Simulation summary

* 4H-silicon carbide, N dopant on a C site, 4H polytype, charge +1, C3v symmetry, atom: the defect's N, with 4 Si as neighbours: PBEsol at r2SCAN's lattice highest single-atom vibrational wavenumber with all other atoms frozen 590 cm⁻¹
* diamond cubic Si in Fd-3m, N on Si's site next to interstitial N, charge 0, C2 symmetry, atom: the other of the defect's two N, with 3 Si as neighbours: r²SCAN highest single-atom vibrational wavenumber with all other atoms frozen 720 cm⁻¹, ν̃_E (intermediate-stiffness axis, all other atoms fixed) 646 cm⁻¹, Einstein-oscillator wavenumber ν̃_E for one atom vibrating along its axis of smallest force constant in an otherwise rigid lattice 311 cm⁻¹
* alpha-quartz silica, native O interstitial complexed with an As dopant on a Si site, charge -1, C1 symmetry, atom: the defect's O, with 1 Si and 1 As as neighbours: r²SCAN highest single-atom vibrational wavenumber with all other atoms frozen 724 cm⁻¹, ν̃_E (intermediate-stiffness axis, all other atoms fixed) 699 cm⁻¹, Einstein-oscillator wavenumber ν̃_E for one atom vibrating along its axis of smallest force constant in an otherwise rigid lattice 298 cm⁻¹, Einstein wavenumber ν̃_E in the stiffest direction with the remaining atoms held fixed (supercell of 72 sites, one k-point) 715 cm⁻¹
* germanium (Ge), O on a lattice site, at the measured lattice, charge 0, C2v symmetry, atom: the defect's O, with 2 Ge as neighbours: r²SCAN (remark: a nearby empty level may soften the modes too much) highest single-atom vibrational wavenumber with all other atoms frozen 599 cm⁻¹, ν̃_E (intermediate-stiffness axis, all other atoms fixed) 240 cm⁻¹, Einstein-oscillator wavenumber ν̃_E for one atom vibrating along its axis of smallest force constant in an otherwise rigid lattice 118 cm⁻¹
* monoclinic zirconia, Si dopant on a Zr site complexed with a F dopant on an O site, charge -1, at a 4-fold site of O, C1 symmetry, atom: the defect's Si, with 3 O as neighbours: PBEsol at r2SCAN's lattice highest single-atom vibrational wavenumber with all other atoms frozen 420 cm⁻¹
* monoclinic HfO2 in P21/c, Ca on Hf's site next to N on O's site, charge 0, at a 3-fold site of O, C1 symmetry, atom: the defect's N, with 1 O, 2 Hf and 1 Ca as neighbours: r²SCAN highest single-atom vibrational wavenumber with all other atoms frozen 753 cm⁻¹, ν̃_E (intermediate-stiffness axis, all other atoms fixed) 472 cm⁻¹, Einstein-oscillator wavenumber ν̃_E for one atom vibrating along its axis of smallest force constant in an otherwise rigid lattice 386 cm⁻¹
* β-silicon nitride in P6₃/m, H interstitial complexed with a N vacancy, charge +2, Cs symmetry, atom: the defect's H, with 2 Si as neighbours: r²SCAN highest single-atom vibrational wavenumber with all other atoms frozen 1119 cm⁻¹, ν̃_E (intermediate-stiffness axis, all other atoms fixed) 1085 cm⁻¹, Einstein-oscillator wavenumber ν̃_E for one atom vibrating along its axis of smallest force constant in an otherwise rigid lattice 903 cm⁻¹
* alpha-alumina in R3̄c, Al vacancy complexed with a Si dopant on an Al site, charge -2, C3 symmetry, atom: the defect's Si, with 6 O as neighbours: RPBE at r2SCAN's lattice highest single-atom vibrational wavenumber with all other atoms frozen 525 cm⁻¹